Simulation summary

We ran scattering in proportion to the density of states in r²SCAN with spin-orbit coupling on MoMgN₂ (P6₃/mmc) (temperature: 300, doping: 20) and found that its Seebeck coefficient at 300 K and an electron concentration of 10²⁰ cm⁻³ with a scattering rate proportional to the density of states is -209 μV K⁻¹ and its Seebeck coefficient α at 300 K for 10²⁰ cm⁻³ hole doping with relaxation time τ ∝ 1/DOS is 48 μV K⁻¹.
We ran scattering in proportion to the density of states in r²SCAN with spin-orbit coupling on GaNi₂Zr₂Sb (I4̄2d) (temperature: 300, doping: 20) and found that its Seebeck coefficient at 300 K and an electron concentration of 10²⁰ cm⁻³ with a scattering rate proportional to the density of states is -144 μV K⁻¹ and its Seebeck coefficient α at 300 K for 10²⁰ cm⁻³ hole doping with relaxation time τ ∝ 1/DOS is 248 μV K⁻¹.